Computed values

Task: estimate the ωB97M-V/SMD//B3LYP-D4 result for the aqueous species Al(OH)2(H2O)–AsH2 (pre-attack state, target bond denoted by the dash).
Answer: Al-As Wiberg bond order (bond to the leaving group) 0.82, intrinsic atomic orbital charge on the central Al 1.34 e, intrinsic atomic orbital charge on the leaving As -0.32 e, HOMO energy -8.456 eV and LUMO energy (may be a diffuse state) 0.601 eV